First-principles data

Within transition-state theory on r2SCAN+rVV10, the reaction O-Ni(C5H5)* + H2S → O-Ni(SH)* + CpH (co-reactant's ligand exchange; following O-H* + NiCp2 → O-Ni(C5H5)* + CpH; the grafted Ni is bonded to one O of the surface) on α-cristobalite SiO₂(101) surface with a single-silanol density of 4.9 nm⁻² (lateral cell area of 1.63 nm²) (remark: this method missed its lab check on barriers; a spin crossing wasn't calculated; the products lie above the transition state) is found to have a log k (base 10, s⁻¹) referenced to the adsorbed state, T = 300 °C of 5.0 and a log k (base 10, s⁻¹) referenced to the adsorbed state, T = 400 °C of 6.1.